Simulation summary

TiNbNi [Ima2] by r²SCAN => interband ε2 (0.5 eV) 120, interband ε2 (0.75 eV) 82, interband ε2 (1 eV) 62, interband ε2 (1.25 eV) 44, interband ε2 (1.5 eV) 38, interband ε2 (2 eV) 24